DFT results

1. gas-phase dissociation SiCl3(NHtBu)⁺ → SiCl2(NHtBu) + Cl⁺: ωB97M-V//ωB97X-D3(BJ) (remark: not checked against measurements) dissociation energy at 0 K 8.95 eV